Computed values

## Li2Si3O7 (Aem2)
r2SCAN+rVV10 results
ρ: 2.47 g/cm³
formation energy with respect to competing phases: 5 meV per atom
cohesive energy: 6.04 eV per atom

## SiCH2Br2 (Cc)
r2SCAN+rVV10 results
ρ: 2.74 g/cm³
formation energy with respect to competing phases: 28 meV per atom
cohesive energy: 3.87 eV per atom

## ZrGeSb (P4/nmm)
r2SCAN+rVV10 results
ρ: 7.53 g/cm³
formation energy with respect to competing phases: -15 meV per atom
cohesive energy: 4.94 eV per atom
N(EF): 0.31 per eV per atom

## ZrMg2Li (Fm-3m)
DFT (r2SCAN) results
ρ: 2.83 g/cm³
formation energy with respect to competing phases: 238 meV per atom
cohesive energy: 2.48 eV per atom
N(EF): 0.37 per eV per atom

## TiURb2O6 (P4/nmm)
DFT (r2SCAN) results
ρ: 6.31 g/cm³
cohesive energy: 5.81 eV per atom

## MgGe2As2 (I41/amd)
DFT (r2SCAN) results
ρ: 4.33 g/cm³
cohesive energy: 3.27 eV per atom
N(EF): 0.134 per eV per atom

## PdCsBr3 (Immm)
r2SCAN+rVV10 results
ρ: 4.41 g/cm³
formation energy with respect to competing phases: 109 meV per atom
cohesive energy: 2.94 eV per atom

## GaInS3 (R3m)
optB86b-vdW results
ρ: 4.21 g/cm³
formation energy with respect to competing phases: 17 meV per atom

## Cs2Nb3Sn5Br (P-3m1)
DFT (r2SCAN) results
ρ: 4.56 g/cm³
formation energy with respect to competing phases: 176 meV per atom
cohesive energy: 3.86 eV per atom
N(EF): 0.44 per eV per atom

## RbAu (P42/mmc)
DFT (r2SCAN) results
ρ: 6.02 g/cm³
formation energy with respect to competing phases: 102 meV per atom
cohesive energy: 2.31 eV per atom
N(EF): 0.41 per eV per atom
lab value: RbAu (CsCl type, Pm-3m): density 6.78 g/cm³

## PbLiCsS2 (I-4m2)
DFT (r2SCAN) results
ρ: 4.35 g/cm³

## SnMgS2 (I4_1/amd)
r2SCAN+rVV10 results
ρ: 4.05 g/cm³
formation energy with respect to competing phases: 138 meV per atom
cohesive energy: 3.83 eV per atom

## Bi2Pb5Hg (Pmm2)
r2SCAN+rVV10 results
ρ: 11.26 g/cm³
formation energy with respect to competing phases: 46 meV per atom
cohesive energy: 2.60 eV per atom
N(EF): 0.55 per eV per atom

## ZrSrN2 (P4/nmm)
DFT (r2SCAN) results
ρ: 5.05 g/cm³
cohesive energy: 5.83 eV per atom

## BeLiAs (P4/nmm)
DFT (r2SCAN) results
ρ: 3.49 g/cm³
formation energy with respect to competing phases: -121 meV per atom
cohesive energy: 3.33 eV per atom
lab value: density 3.41 g/cm³ (ZrSiS type, single crystal)

## La3AlP (Cmcm)
DFT (r2SCAN) results
ρ: 4.87 g/cm³
formation energy with respect to competing phases: 99 meV per atom
cohesive energy: 4.59 eV per atom
N(EF): 0.77 per eV per atom